First-principles data

| crystal | symmetry | theory | remark | mixing energy relative to Bi₂OS₂ and Y₂OS₂ in the Ibam structure [meV per atom] |
|---|---|---|---|---|
| BiOS₂Y | Ima2, orthorhombic | r2SCAN meta-GGA | doubtful: the cell and its end members may not have kept one structure | -1.987 |
| BiO₂S₄Y₃ | Cm, monoclinic | DFT-LDA | doubtful: it includes the strain energy of another functional's geometry | 5.478 |
| Bi₃O₂S₄Y | Cm, monoclinic | DFT (PBEsol) | doubtful: the cell and its end members may not have kept one structure | 6.157 |